First-principles data

Within DFT-PBEsol, Ni4PtCo2Fe [No. 115] is found to have a lattice parameter along the a axis of 3.560 Å and a unit cell dimension c of 7.024 Å.
Within GFN1-xTB (tight binding), SnGe5C6 [Cm] is found to have a hole effective mass (harmonic mean over directions) of 0.481 m_0.